Calculated properties

rVV10 run on MoVSe2Te2 [P3m1], Ta substituting for V, 1 in 4 finished: ΔE_sub = -0.10 eV
r²SCAN-L run on CuSe₂Cl [#14], isolated sheet, 5 layers finished: ionization energy = 5.55 eV
r²SCAN-L run on Be2HgZnSe4 [Cm] (remark: doubtful: it includes the strain energy of another functional's geometry) finished: formation energy = -0.59 eV per atom
DFT (PBEsol) run on PtFeO₂ [#166], (112̄0) surface plane, 5.6 Å film (remark: doubtful) finished: γ_surf = 1.50 J/m²
HLE17 run on YAsS₄ [#2], isolated sheet, 1 layer finished: CBM depth below vacuum = 6.19 eV
DFT (PBEsol) run on Ta₂Mo₃ [#123], (110) surface plane, 4.5 Å film (remark: doubtful) finished: average DOS within approximately ±0.2 eV of the Fermi level = 1.411 states/eV per atom
r²SCAN+D3(BJ)-ATM run on MgSc₂Se [#166] finished: average DOS within approximately ±0.2 eV of the Fermi level = 0.719 states/eV per atom, mean Fermi speed = 3.223 10⁵ m/s
HSE06 hybrid DFT run on WC-type tantalum mononitride, Ba_Ta defect, 1 in 18 finished: average DOS within approximately ±0.4 eV of the Fermi level = 0.160 states/eV per atom